Computed values

Within harmonic transition-state theory on RPBE//rev-vdW-DF2, the reaction cyclo[CH2CH2CH2CH2CH2CH2]* → cyclo[CH2CH2CH2CH2CH2CH]* + H* on Ru(10-15) is found to have a base-10 logarithm of the per-site reverse rate constant in s⁻¹ at 300 °C and unit coverages of 6.3 and a log10 of the reactive sticking coefficient at 300 °C of -10.4.
N incorporated on the O sublattice in monoclinic zirconium(IV) oxide in P21/c (charge +2, spin 1/2, on the O site with 3 Zr at a mean 2.09 Å, about C1 symmetry, nucleus: Zr with 6 O at 2.06 to 2.27 Å and 1 N at 2.26 Å, 2.26 Å from the atom with the most spin) was studied in r2SCAN on HSE06 geometries, where its e²qQ/h (⁹¹Zr) equals 21.0 MHz and its spin density integrated over the atom's Voronoi cell equals -0.006 electrons.
B2 PdAl (at the r2SCAN equilibrium geometry) was studied in r2SCAN+SOC + Boltzmann transport with a constant mean free path (remark: not checked against measurements), where its Δρ_⊥/ρ_0 (orbital, averaged over three axes, Bλ = 100 T·nm) equals 0.50 %, its Δρ_⊥/ρ_0 (orbital, averaged over three axes, Bλ = 1000 T·nm) equals 13 %, its orbital Δρ/ρ (B ∥ I, three-axis average, Bℓ = 100 T nm) equals 0.13 % and its orbital Δρ/ρ (B ∥ I, three-axis average, Bℓ = 1000 T nm) equals 5.7 %.
Within r2SCAN+rVV10, benzotriazole adsorbed on dried amorphous SiO2, with strained, exposed Si and 1.4 free OH per nm² (coverage 0.69 per nm², intact) (remark: one small patch, and a learned potential made the glass; the surface is metastable, as it has a lower form) is found to have an adsorbate charge state from Bader charge analysis (net charge, electron gain negative) of 0.05 e and an adsorption-induced vacuum level shift of -1.66 eV.
Within DFT (r2SCAN), a Si dangling bond (backed by three Si, a centre of the Pb family) with added H near the interface of structural model 3 of the Si(001)/SiO2 interface (0.9 angstroms inside the silicon from interface 1) (remark: one site in one model; shallow levels aren't counted; a lower structure may be missing) is found to have a charge state stable for all Fermi levels in the Si band gap of 0.00 e.
Within ωB97M(2)//PBE0-D3(BJ), the gas-phase reaction MgEt2 → MgHEt + C2H4 (remark: not checked against measurements) is found to have a 298 K reaction enthalpy of 96.0 kJ/mol.
Within PBEsol ΔSCF on HSE06 geometries, a Hf atom (bonded to 7 O at 1.98 to 2.41 Å; 1.7 Å into the amorphous HfO2 from the SiO2/HfO2 interface nearest the channel's upper face) in a stack of HfO2/SiO2 on Si(001) (model 2) (remark: atoms' shifts narrowly missed their lab check; one small model of the interface; a final state kept from drawing electrons into an empty level; the frozen core made Hf's shifts 21% too large in test molecules) is found to have a ΔE_B(Hf 4f) referenced to the average line position inside the a-HfO2 layer of 0.16 eV, an initial-state contribution to the Hf 4f core-level shift relative to the mean line inside the amorphous HfO2 of 0.09 eV and a screening contribution to the Hf 4f binding energy shift relative to the average in the amorphous HfO2 interior of 0.07 eV.
Within HSE06 on r2SCAN geometries, an O atom (of a hydroxyl; neighbours In at 2.23 Å (which has 5 O), In at 2.26 Å (6 O), In at 2.31 Å (5 O); H at 0.995 Å; 1.0 Å from the defect) at interstitial H (charge +1; as a hydroxyl; nearest metals In at 2.6 Å, In at 2.6 Å, In at 2.7 Å, Ga at 2.8 Å and In at 3.0 Å) in a-InGaZnO (In:Ga:Zn = 4:2:3) (remark: such values missed their lab check; a learned potential made the glass) is found to have a ¹⁷O quadrupole coupling constant (C_Q) of -4.40 MHz and a quadrupolar asymmetry parameter η_Q of 0.36.
the reaction Ti(CH3CH(CH2)CH3)Cl3* + H* → TiCl3* + CH3CH(CH3)CH3* on Al-terminated Al3Ti(110) was studied in harmonic transition-state theory on r2SCAN+rVV10//rev-vdW-DF2 (remark: the same calculation in rev-vdW-DF2 missed its lab check on barriers; may include the slab's own magnetism), where its base-10 logarithm of the per-site reverse rate constant in s⁻¹ at 300 °C and unit coverages equals 1.7.
The reaction Al-O + NH3 → Al-NH2 + H-O of one molecule with one Al-O bond in amorphous phase of Zr2Al2O7 (one representative site: d(Al–O) = 1.96 Å, attacked Al neighbors 5 O, leaving O neighbors 1 Al + 2 Zr, ∠Al–O–X = 102°, 139° from this bond) was studied in r2SCAN+rVV10 (remark: not checked against measurements; a learned potential made the glass; other bonds change too; the search is unsure in glasses with a metal), where its insertion energy of the intact molecule from the gas phase to a site beside the bond in the empty glass equals 1.13 eV.
zinc-doped Hf0.5Zr0.5O2, monoclinic P21/c polymorph, 3.12% cation-site substitution, 1.56% of O sites vacant as compensation (fully relaxed, single Zr16Hf15ZnO63 SQS) was studied in r2SCAN+rVV10 (remark: not checked against measurements), where its one third of the trace of the optical dielectric tensor equals 4.70.
CH3 adsorbed on Si-terminated NiSi2(111) was studied in rev-vdW-DF2 (remark: this method missed its lab check), where its energy of adsorption (negative = exothermic) equals -2.70 eV and its formation energy relative to CH4(g) and H2(g) equals -0.24 eV.
one W atom on free-standing monolayer 1H-MoSe2 with one Mo vacancy (where it lands) was studied in r2SCAN+rVV10 (remark: this method missed its lab check), where its normal distance to the central plane of the 2D layer equals 0.00 Å.
a shorted capacitor of polar (Pca21) Hf0.5Zr0.5O2 (001) between Mo(110) electrodes (8 cation planes thick, ordered alloy, bcc Mo strained to fit the film, abrupt single-domain model, polarization counted from cubic fluorite, with 1/2 O removed for each outermost cation at its top interface, polarized toward the top interface) was studied in LDA on r2SCAN+rVV10 geometries (remark: not checked against measurements; includes any change in the interface's reconstruction), where its ΔE vs. stoichiometric interface (ref. O2, 0 K, no correction) equals 4.92 eV per O removed.
Within DFT (r2SCAN), gallium sesquioxide in C2/m (β-Ga2O3 structure, b < c < a, β = 104°, uniaxial compression along [010], all other stress components relaxed) is found to have a lateral strain ε_lat normal to the plane containing the load axis and [100] at 0.8% longitudinal compressive strain of 0.0 %, a lateral strain ε_lat normal to the plane containing the load axis and [100] at 2% longitudinal compressive strain of 0.1 %, a lateral strain ε_lat normal to the plane containing the load axis and [100] at 4% longitudinal compressive strain of 0.2 %, a lateral strain ε_lat normal to the plane containing the load axis and [100] at 6% longitudinal compressive strain of 0.3 %, a lateral strain ε_lat normal to the plane containing the load axis and [100] at 8% longitudinal compressive strain of 0.4 % and a lateral strain ε_lat normal to the plane containing the load axis and [100] at 10% longitudinal compressive strain of 0.5 %.
Within LAK on r2SCAN geometries, heavily doped SiGe (F-43m) with 1.56% substitution of Ge by Sn ([Sn] = 3.7×10²⁰ cm⁻³) (long-range-ordered alloy, regularly spaced neutral dopants, constrained to the pristine r2SCAN cell, no SO coupling) (remark: not checked against measurements) is found to have an energy separation of the L valley from the lowest conduction band minimum in the undoped crystal of 0.451 eV and a doping-induced change in the conduction valley offset E_L − E_c of -0.002 eV.
The 12 O atoms (those within 4 Å of the defect) at interstitial H (charge -1; as H on metal; nearest metals Zn at 1.7 Å, In at 1.8 Å, Zn at 2.9 Å, In at 3.2 Å and Ga at 3.3 Å) in low-density a-InGaZnO4 (ρ = 4.75 g/cm³) was studied in DFT (r2SCAN) (remark: not checked against measurements; a learned potential made the glass; usually not the lowest form at this charge; without the cell's charged background, about 0.2 eV higher per unit of positive charge), where its average initial-state O 1s core-level binding energy shift relative to the same atoms in the defect-free structure equals -0.12 eV.
Within rev-vdW-DF2//r2SCAN+rVV10, the removal of one surface atom as NH3(g) on β-Si3N4(0001) (6.0 NH2/nm², 6.0 NH/nm²) after uptake of 4.0 HF/nm² (1.50 nm² supercell) (remark: not checked against measurements; an upper bound) is found to have a ΔE_rem (minimum over sites found, any ligands supplied by the surface) of 0.48 eV.
one Ir atom on an ideal, vacancy-free hexagonal bilayer SiO2 film (free-standing) was studied in HSE06+rVV10 on r2SCAN+rVV10 geometries (remark: the same calculation in r2SCAN+rVV10 missed its lab check), where its binding energy at the global-minimum site with respect to the free atom, positive if bound equals 0.96 eV.
gaseous Hmmp (name: 1-methoxy-2-methyl-2-propanol) was studied in binary-encounter-Bethe (BEB) theory on Hartree-Fock orbitals with an ωB97M-V threshold (remark: not checked against measurements), where its rate coefficient for ionization by electron impact (Maxwell–Boltzmann distribution, k_BT_e = 2 eV) equals 1.8e-16 m³/s, its rate coefficient for ionization by electron impact (Maxwell–Boltzmann distribution, k_BT_e = 3 eV) equals 1.8e-15 m³/s, its rate coefficient for ionization by electron impact (Maxwell–Boltzmann distribution, k_BT_e = 5 eV) equals 1.5e-14 m³/s and its rate coefficient for ionization by electron impact (Maxwell–Boltzmann distribution, k_BT_e = 10 eV) equals 9.1e-14 m³/s.
Within rev-vdW-DF2, the decomposition of SiH2CH3* into CH3* + SiH2* on the Si-terminated (021) facet of TiSi2 in the C49 structure (cell axes a < c < b) is found to have a carbon-silicon distance in the activated complex (bond being broken) of 2.15 Å, a magnitude of the imaginary frequency at the transition state in the rigid-slab approximation of 240 cm-1, a transition-state net Bader charge of the adsorbate of -0.51 e and a change in forward activation energy on including zero-point energy of -0.06 eV.
Within r2SCAN + Landauer transport, the Σ53 (950)[001] symmetric tilt grain boundary in bcc Ta (remark: this method missed its lab check; may depend on the cell's size) is found to have an AR of 0.684 fΩ m², an average electron reflection coefficient of 54.4 % and a ballistic Landauer conductance per unit area of 0.7949 ×10¹⁵ S/m².
The band of the skeletal bend at CH bonded to two C and Hf (the lower in wavenumber of 2 such; one mode per cell) at the reacting site after the step O-H* + Hf(MeCp)2Me(OMe) → O-Hf(MeCp)2(OMe)* + CH4 on α-Al2O3(0001) (hydroxylated, bridging OH: 15.3 nm⁻²) (1.4 nm² surface cell) was studied in DFT-PBEsol (remark: such values missed their lab check in r2SCAN+rVV10; the product may have lower forms), where its harmonic frequency equals 607 cm-1.
Within ωB97M(2)//PBE0-D3(BJ), the gas-phase reaction CoCl2(AsH3) → CoCl2 + AsH3 (remark: this method missed its lab check) is found to have a BDE at 298 K of 49.5 kJ/mol.
Within r2SCAN+rVV10//rev-vdW-DF2, the reaction Mo(NH3)(CO)* → Mo(CO)* + NH3* on Mo/N-terminated β-Mo2N(001) (remark: this method puts whole depositions too far uphill; the program warned about an electronic state) is found to have a ΔE of reaction with adsorbates at infinite separation of 0.22 eV.
Within B3LYP-D4/C-PCM, the second transition state in the aqueous cleavage of the Ge-Ge bond of Ge(GeH3)(SiH3)(OH)-GeH3 (a cluster model of SiGe) by OH⁻ (3 further explicit waters, etchant at 1 mol/L, associative path; at this point: Ge-Ge breaks) is found to have a r(Ge–Ge_leaving) of 2.804 Å and a magnitude of the imaginary wavenumber of 68 cm-1.
the Al vacancy on Al-terminated θ-CuAl2(001) (ideal cut, lowest-energy termination) was studied in DFT (r2SCAN) (remark: not checked against measurements), where its Vineyard attempt frequency ν* equals 9.8 THz and its magnitude of the imaginary frequency at the transition state equals 2.6 THz.
Within PBE0-D3(BJ), gaseous SeFCl is found to have a Se-L bond length (L bound through F) of 1.743 Å, a Se-L bond length (L bound through Cl) of 2.130 Å, an IAO partial charge of the central Se atom of 0.65 e and a QTAIM charge on the central Se of 0.93 e.
orthorhombic cupric telluride (relaxed using the r2SCAN functional, a the shortest axis and c the longest) was studied in LAK + Boltzmann transport with a constant mean free path (remark: not checked against measurements; without dispersion, so weakly bound layers or chains may lie too far apart; the lattice has imaginary phonons at 295 K in one or more functionals), where its Δρ_⊥/ρ_0 (orbital, averaged over three axes, Bλ = 100 T·nm) equals 1.0 %, its Δρ_⊥/ρ_0 (orbital, averaged over three axes, Bλ = 1000 T·nm) equals 33 %, its orbital Δρ/ρ (B ∥ I, three-axis average, Bℓ = 100 T nm) equals 0.98 % and its orbital Δρ/ρ (B ∥ I, three-axis average, Bℓ = 1000 T nm) equals 19 %.
Within DFT (r2SCAN), a Ga atom (bonded to 5 O; 3.20 Å from the defect) at interstitial H (charge +1; as a hydroxyl; nearest metals In at 2.4 Å, Ga at 2.6 Å, In at 2.7 Å, In at 2.9 Å and Ga at 3.2 Å) in amorphous In-Ga-O with In:Ga = 3:1 (remark: not checked against measurements; a learned potential made the glass; without the cell's charged background, about 0.2 eV higher per unit of positive charge; with the core hole its sign may differ) is found to have an initial-state Ga 1s binding energy relative to the average for gallium in the defect-free film of 0.01 eV and a Ga 1s BE shift (initial state only, same atom, defective minus pristine) of 0.10 eV.
w-Al0.75Sc0.25N with 6.25% Zr and 2.08% compensating vacancies on the cation sublattice ((0001) film, equibiaxial strain -2%, one SQS realization, cell contents Al32Sc12Zr3N48) was studied in r2SCAN+rVV10, where its (Z*_11 + Z*_22)/2 of Al, mean, with axis 3 along c equals 2.64 e, its mean c-axis Born effective charge of Al equals 2.73 e, its (Z*_11 + Z*_22)/2 of Sc, mean, with axis 3 along c equals 3.04 e, its mean c-axis Born effective charge of Sc equals 3.30 e, its (Z*_11 + Z*_22)/2 of Zr, mean, with axis 3 along c equals 3.91 e and its mean c-axis Born effective charge of Zr equals 4.61 e.
An O atom (bonded to 4 In at 2.16 to 2.27 Å) in amorphous In-Ga-O with In:Ga = 2:1 (non-defective cell, melt-quench realization 1) was studied in LAK on r2SCAN geometries (remark: such values missed their lab check; a learned potential made the glass), where its ¹⁷O quadrupole coupling constant (C_Q) equals 2.99 MHz.